Q: What does HSE06 give for As on Si's site next to Ge on Si's site in alpha-quartz SiO2 (P3221) (charge 0, spin 1/2, about C1 symmetry, nucleus: O with 1 Ge at 1.75 Å and 1 As at 1.86 Å, 1.86 Å from the atom with the most spin) (remark: this charge is never the stable one)?
A: The ¹⁷O principal hyperfine coupling constant (smallest in magnitude) is -36.3 MHz, the ¹⁷O principal hyperfine coupling constant (middle by magnitude) is -38.4 MHz, the oxygen-17 hyperfine interaction tensor eigenvalue farthest from zero is -190 MHz and the core-polarization contribution to the ¹⁷O isotropic hyperfine coupling constant is 42.9 MHz.

Task: estimate the HSE06 result for N incorporated on the O sublattice in α-Al2O3 (charge 0, spin 1/2, about C2 symmetry, nucleus: O with 4 Al at 1.85 to 1.98 Å, 2.73 Å from the atom with the most spin, mean of 2 alike).
Answer: ¹⁷O principal hyperfine coupling constant (smallest in magnitude) 0.22 MHz, ¹⁷O principal hyperfine coupling constant (middle by magnitude) 0.23 MHz, oxygen-17 hyperfine interaction tensor eigenvalue farthest from zero -6.67 MHz and core-polarization contribution to the ¹⁷O isotropic hyperfine coupling constant 1.56 MHz

Task: estimate the HSE06 result for Cr incorporated on the Hf sublattice in monoclinic HfO2 (P2_1/c, No. 14) (charge +1, spin 1/2, about C1 symmetry, nucleus: O with 1 Cr at 2.08 Å and 3 Hf at 2.17 to 2.44 Å, 2.08 Å from the atom with the most spin).
Answer: ¹⁷O principal hyperfine coupling constant (smallest in magnitude) 2.71 MHz, ¹⁷O principal hyperfine coupling constant (middle by magnitude) -6.85 MHz, oxygen-17 hyperfine interaction tensor eigenvalue farthest from zero 14.1 MHz and core-polarization contribution to the ¹⁷O isotropic hyperfine coupling constant -2.29 MHz

Task: estimate the HSE06 result for a defect pair of a vacant In site and an interstitial H atom in indium gallium zinc oxide (InGaZnO4) (P2/m, No. 10) (Ga and Zn ordered in rows, charge -1, spin 1/2, on the In site with 6 O at a mean 2.19 Å, about Cs symmetry, nucleus: O with 1 Zn at 2.02 Å and 2 In at 2.22 to 2.23 Å, with the most spin).
Answer: ¹⁷O principal hyperfine coupling constant (smallest in magnitude) 81.9 MHz, ¹⁷O principal hyperfine coupling constant (middle by magnitude) 82.8 MHz, oxygen-17 hyperfine interaction tensor eigenvalue farthest from zero -315 MHz and core-polarization contribution to the ¹⁷O isotropic hyperfine coupling constant 114 MHz